Computed values

DFT-PBEsol gives the (111) surface of diamond-cubic Ge [Fd-3m] (16.4 Å film, hydrogen-capped) a surface energy γ relative to the bulk crystal and gas-phase H<sub>2</sub> of 0.291 J/m2.

DFT-PBE gives the (10-11) surface of lonsdaleite (C) [P63/mmc] (8.7 Å film, hydrogen-capped) a surface energy γ relative to the bulk crystal and gas-phase H<sub>2</sub> of -0.951 J/m2.

DFT-PBE predicts that the SnGe (110) surface [F-43m, no. 216] (H-capped slab of thickness 6.5 Å) has a surface energy γ relative to the bulk crystal and gas-phase H<sub>2</sub> of 0.424 J/m2.

MACE-MPA-0 (machine-learned potential) gives the SnGeSi (100) surface [Imm2, no. 44] (H-capped slab of thickness 8.2 Å) a surface energy γ relative to the bulk crystal and gas-phase H<sub>2</sub> of 0.174 J/m2.

DFT-PBEsol gives the wurtzite SiGe (11-20) surface [P6<sub>3</sub>mc, no. 186] (H-capped slab of thickness 9.9 Å) (remark: doubtful: it includes the strain energy of another functional's geometry) a surface energy γ relative to the bulk crystal and gas-phase H<sub>2</sub> of 0.264 J/m2.

DFT (r2SCAN) gives the 3C-SiC (110) surface [F-43m, no. 216] (H-capped slab of thickness 12.4 Å) (remark: doubtful: it includes the strain energy of another functional's geometry) a surface energy γ relative to the bulk crystal and gas-phase H<sub>2</sub> of -0.044 J/m2.

DFT (r2SCAN) gives the Ge<sub>2</sub>Si (001) surface [C2/c, no. 15] (H-capped slab of thickness 12.9 Å) a surface energy γ relative to the bulk crystal and gas-phase H<sub>2</sub> of 0.223 J/m2.

SevenNet-l3i5 (machine-learned potential) predicts that the (010) surface of SiSn [Amm2] (16.9 Å film, hydrogen-capped) has a surface energy γ relative to the bulk crystal and gas-phase H<sub>2</sub> of 0.651 J/m2.

SevenNet-0 (machine-learned potential) predicts that the (111) surface of alpha-Sn [Fd-3m] (15.1 Å film, hydrogen-capped) has a surface energy γ relative to the bulk crystal and gas-phase H<sub>2</sub> of 0.297 J/m2.

DFT-PBE gives the SnSi<sub>3</sub> (100) surface [Pmma, no. 51] (H-capped slab of thickness 7.9 Å) (remark: doubtful: it includes the strain energy of another functional's geometry) a surface energy γ relative to the bulk crystal and gas-phase H<sub>2</sub> of 0.100 J/m2.

DFT-PBE predicts that the (100) surface of GeSi3 [Fmm2] (9.7 Å film, hydrogen-capped) (remark: doubtful: it includes the strain energy of another functional's geometry) has a surface energy γ relative to the bulk crystal and gas-phase H<sub>2</sub> of 0.207 J/m2.

DFT (r2SCAN) gives the (11-20) surface of Sn2GeSi [R3m] (6.4 Å film, hydrogen-capped) (remark: doubtful: it includes the strain energy of another functional's geometry) a surface energy γ relative to the bulk crystal and gas-phase H<sub>2</sub> of 0.151 J/m2.

DFT-PBE gives the Si (111) surface (H-capped slab of thickness 15.7 Å) a surface energy γ relative to the bulk crystal and gas-phase H<sub>2</sub> of 0.116 J/m2.

AM05 gives the SnSiGe<sub>2</sub> (100) surface [C2/m, no. 12] (H-capped slab of thickness 20.5 Å) (remark: doubtful: it includes the strain energy of another functional's geometry) a surface energy γ relative to the bulk crystal and gas-phase H<sub>2</sub> of 0.277 J/m2.

PET-OMat-S (machine-learned potential) predicts that the Ge<sub>3</sub>Sn (11-20) surface [P3m1, no. 156] (H-capped slab of thickness 8.3 Å) has a surface energy γ relative to the bulk crystal and gas-phase H<sub>2</sub> of 0.260 J/m2.

PET-OMat-S (machine-learned potential) gives the GeSi<sub>5</sub> (100) surface [Imm2, no. 44] (H-capped slab of thickness 5.8 Å) a surface energy γ relative to the bulk crystal and gas-phase H<sub>2</sub> of 0.104 J/m2.

DFT (LDA) gives the SnSi<sub>2</sub>Ge<sub>3</sub> (11-20) surface [P3m1, no. 156] (H-capped slab of thickness 8.1 Å) (remark: doubtful: it includes the strain energy of another functional's geometry) a surface energy γ relative to the bulk crystal and gas-phase H<sub>2</sub> of 0.070 J/m2.

DFT-PBEsol gives the Sn<sub>2</sub>SiGe<sub>3</sub> (010) surface [Cm, no. 8] (H-capped slab of thickness 8.4 Å) a surface energy γ relative to the bulk crystal and gas-phase H<sub>2</sub> of 0.355 J/m2.